## SiSb₂Te₄ (R-3m), 2D sheet, 1-layer slab
rev-vdW-DF2 results
conduction band minimum below the vacuum level: 4.3 eV

## NbW (111) (Fd-3m), film thickness 7.4 Å
HSE06 results
calculated energy gap: 0.0 eV

## Zr2NiS4 (Cm), (010) surface, 5.5 Å film
HSE06 results
calculated energy gap: 0.9 eV

## MgRhSi2 (Cmcm), neutral Rh-on-Si antisite, 32-atom cell, from the pure elements
HSE06 results
remark: doubtful: it includes the strain energy of another functional's geometry
energy of formation: 0.0 eV

## Zn₃Se₂Te (I-4m2), Se-site S (SSe), 1 in every 10 substituted
r²SCAN+D3(BJ)-ATM results
energy of substitution: -0.3 eV

## Nb₂TiMoC₄ (100) (I-4m2), film thickness 4.4 Å
r2SCAN results
surface energy σ: 1.6 J/m^2

## CoNi₂ (C2/c)
r²SCAN+rVV10 results
calculated energy gap: 0.0 eV

## SrLaCo (Cmcm), (100) surface, 3.9 Å film
r2SCAN results
remark: doubtful: a label or description may not fit the structure that was computed
average DOS within approximately ±0.2 eV of the Fermi level: 1.393 states/eV per atom

## Sr₃Al₂Si₂ (010) (Immm), film thickness 9.5 Å
HSE06 results
average DOS within approximately ±0.2 eV of the Fermi level: 0.389 states/eV per atom

## Heusler ErPd₂Sn (110), film thickness 9.4 Å
PBEsol results
average DOS within approximately ±0.2 eV of the Fermi level: 2.256 states/eV per atom
spin polarisation near the Fermi level: -78.01 %
maximum local spin moment: 2.570 μB

## Pb5SnS5Se (P3m1), Bi substituting for Sn, 1 in 4
HSE06 results
remark: doubtful: it includes the strain energy of another functional's geometry
energy of substitution: 0.7 eV

## CuAg4Au3Al (Cm)
SG4 results
remark: doubtful: it includes the strain energy of another functional's geometry
mixing enthalpy with respect to Cm Ag₄Au₄Al and Cm Cu₄Ag₄Al: -17.29 meV per atom